Calculations on hafnium dioxide (#31) with PBE0 yield a calculated minimum vertical gap between the valence and conduction bands of 6.57 eV, a D_calc of 10.45 g/cm3 and a ΔE vs. competing phases of 44 meV atom⁻¹. In the lab, HfO2 (phase not stated) shows a smallest direct gap of 5.9 eV. In the lab, HfO2 (tetragonal, P42/nmc) shows a density of 10 g/cm³ (high-temperature form).

With r²SCAN+U, we obtain for K2V3O10P (#33) a volume of 14.1 Å³/atom.